[r2SCAN+rVV10 shifted to the HSE06 gap] strontium tin sulfide (Sr5SnS6) (C2/m, #12): refractive index at long wavelengths = 2.29, electronic permittivity = 5.23, refractive index at 589 nm = 2.42, birefringence at long wavelengths = 0.003, birefringence at 589 nm = 0.005, Abbe number = 13